When In substituting for Ta in LaTaO4 (Cmc21) (1 in 4) is calculated with r2SCAN+D3(BJ), the substitution energy E_sub is 9.3 eV.